Computed values

Ti2SSeTe2 (space group R3m), on the lattice of Mo2SSeTe2 by r2SCAN+D3(BJ) => mean distance to the nearest neighbour 2.545 Å, mean distance from the Ti site to its 6 nearest neighbours 2.602 Å
FeOCl (space group P2/c, monoclinic), on the lattice of FeOBr by rVV10 => mean distance to the nearest neighbour 2.082 Å, mean distance from the Cl site to its 2 nearest neighbours 2.399 Å
SnPb2SrTe3S (space group Pm, monoclinic), on the lattice of CaPb2SnTe3S by r2SCAN => mean distance to the nearest neighbour 3.020 Å, mean distance from the Sr site to its 6 nearest neighbours 3.204 Å
Sn3ZrSe8 (space group P-3m1, trigonal), +3.38% shear strain between [11-20] and [0001] by HSE06+D3 => mean distance to the nearest neighbour 2.695 Å, shortest distance from Sn to its first shell of neighbours 2.681 Å, longest distance from Sn to its first shell of neighbours 2.716 Å
InTi2BaO6 (space group Cm, monoclinic), on the lattice of BaTi2AlO6 by r2SCAN => mean distance to the nearest neighbour 1.955 Å, mean distance from the In site to its 6 nearest neighbours 2.095 Å
Rb2Au2SeS5 (space group C2), on the lattice of K2Au2SeS5 by HSE06 => mean distance to the nearest neighbour 2.400 Å, mean distance from the Rb site to its first shell of neighbours 3.471 Å
InAgCdMgS4 (space group Cm, monoclinic), +3.6% shear strain between [001] and [010] by r2SCAN => mean distance to the nearest neighbour 2.458 Å, shortest distance from Mg to its first shell of neighbours 2.402 Å, longest distance from Mg to its first shell of neighbours 2.514 Å
AuNaO2 (space group Cmcm, orthorhombic), +3% uniaxial strain along [010], other dimensions held by PBEsol => mean distance to the nearest neighbour 2.117 Å, shortest distance from Au to its first shell of neighbours 2.007 Å, longest distance from Au to its first shell of neighbours 2.013 Å
Pt3Ir3Cr2 (space group Fmmm, orthorhombic), on the lattice of Cr2Co3Ir3 by r2SCAN => mean distance to the nearest neighbour 2.601 Å, mean distance from the Pt site to its 12 nearest neighbours 2.625 Å
AlGa2In5N8 (space group P3m1, trigonal), +1.12% shear strain between [1-100] and [11-20] by HSE06 => mean distance to the nearest neighbour 2.018 Å, shortest distance from Ga to its first shell of neighbours 1.925 Å, longest distance from Ga to its first shell of neighbours 2.048 Å
inverse perovskite InTi3N, +2% biaxial strain in the (001) plane, other dimensions held by r2SCAN => mean distance to the nearest neighbour 2.290 Å, shortest distance from Ti to its first shell of neighbours 2.094 Å, longest distance from Ti to its first shell of neighbours 2.136 Å
FePd2Ni (space group P4/mmm, tetragonal), +2% biaxial strain in the (001) plane, other dimensions held by PBEsol => mean distance to the nearest neighbour 2.645 Å, shortest distance from Fe to its first shell of neighbours 2.645 Å, longest distance from Fe to its first shell of neighbours 2.722 Å
Fe2Mn4GeSi (space group P-4m2, tetragonal), -3.6% biaxial strain in the (001) plane, other dimensions held by PBEsol => mean distance to the nearest neighbour 2.352 Å, shortest distance from Mn to its first shell of neighbours 2.344 Å, longest distance from Mn to its first shell of neighbours 2.850 Å
SnAl2BaO6 (space group R-3, rhombohedral), on the lattice of BaAl2PbO6 by HSE06 => mean distance to the nearest neighbour 2.011 Å, mean distance from the Sn site to its 6 nearest neighbours 2.077 Å
Ag2Pd5Se (space group I4mm, tetragonal), on the lattice of Pd5Ag2Te by PBEsol (remark: doubtful) => mean distance to the nearest neighbour 2.534 Å
CuO (space group P42/mmc), +2.25% biaxial strain in the (110) plane, other dimensions held by r2SCAN => mean distance to the nearest neighbour 1.968 Å, shortest distance from Cu to its first shell of neighbours 1.968 Å, longest distance from Cu to its first shell of neighbours 1.968 Å
Sr3BaSeTe3 (space group Amm2, orthorhombic), +2% biaxial strain in the (010) plane, other dimensions held by HSE06 => mean distance to the nearest neighbour 3.317 Å, shortest distance from Ba to its first shell of neighbours 3.385 Å, longest distance from Ba to its first shell of neighbours 3.525 Å
Mg2Zn3O5 (space group Imm2), -4.5% biaxial strain in the (001) plane, other dimensions held by r2SCAN => mean distance to the nearest neighbour 1.905 Å, shortest distance from Mg to its first shell of neighbours 1.897 Å, longest distance from Mg to its first shell of neighbours 1.902 Å
Pt2CuAl4 (space group I4/mmm), on the lattice of Co2CuAl4 by r2SCAN => mean distance to the nearest neighbour 2.582 Å, mean distance from the Pt site to its 13 nearest neighbours 2.682 Å
tetragonal RuSrO3 (space group I4/mcm, tetragonal), +2.4% biaxial strain in the (100) plane, other dimensions held by r2SCAN => mean distance to the nearest neighbour 2.135 Å, shortest distance from Sr to its first shell of neighbours 2.618 Å, longest distance from Sr to its first shell of neighbours 3.092 Å
InLa3O (space group Pm-3m, cubic), on the lattice of Gd3InO by PBEsol => mean distance to the nearest neighbour 2.586 Å, mean distance from the La site to its 2 nearest neighbours 2.388 Å
MgPb2SSe2 (space group I4mm, tetragonal), on the lattice of Pb2CdSSe2 by r2SCAN => mean distance to the nearest neighbour 2.726 Å, mean distance from the Mg site to its 6 nearest neighbours 2.872 Å
SrHg2InBi (space group C2/m), +2% biaxial strain in the (010) plane, other dimensions held by r2SCAN => mean distance to the nearest neighbour 3.022 Å, shortest distance from Sr to its first shell of neighbours 3.386 Å, longest distance from Sr to its first shell of neighbours 3.983 Å
Mo2Ta (space group Cmmm, orthorhombic), on the lattice of TaNb2 by r2SCAN => mean distance to the nearest neighbour 2.842 Å, mean distance from the Mo site to its 8 nearest neighbours 2.857 Å
VOF2 (space group Imm2, orthorhombic), spins up-down-up-down by rev-vdW-DF2 => mean distance to the nearest neighbour 1.801 Å
Ga3Sc2YN6 (space group Cm, monoclinic), on the lattice of YSc2In3N6 by PBEsol => mean distance to the nearest neighbour 2.069 Å, mean distance from the Ga site to its 6 nearest neighbours 2.311 Å
FeCaSrN2 (space group C2/m, monoclinic), -2.25% uniaxial strain along [100], other dimensions held by HSE06 => mean distance to the nearest neighbour 2.125 Å, shortest distance from N to its first shell of neighbours 1.885 Å, longest distance from N to its first shell of neighbours 1.951 Å
FeCuBa2O3S (space group P4/nmm, tetragonal), on the lattice of Sr2CuFeO3S by PBEsol => mean distance to the nearest neighbour 2.182 Å, mean distance from the Ba site to its first shell of neighbours 2.671 Å
CdLaPS (space group R-3m, rhombohedral), +1.8% shear strain between [0001] and [1-100] by r2SCAN => mean distance to the nearest neighbour 2.735 Å, shortest distance from P to its first shell of neighbours 2.706 Å, longest distance from P to its first shell of neighbours 2.746 Å
In3P2Sb (space group P31m), on the lattice of In3As2Sb by r2SCAN => mean distance to the nearest neighbour 2.657 Å, mean distance from the P site to its 4 nearest neighbours 2.649 Å
Cr3Ta2C2N3 (space group P3m1, trigonal), on the lattice of Ta2Mo3C2N3 by r2SCAN => mean distance to the nearest neighbour 2.161 Å, mean distance from the Cr site to its 6 nearest neighbours 2.145 Å
MnCu2SeO6 (space group R3), on the lattice of MnCu2TeO6 by PBEsol => mean distance to the nearest neighbour 1.843 Å, mean distance from the Se site to its 6 nearest neighbours 2.100 Å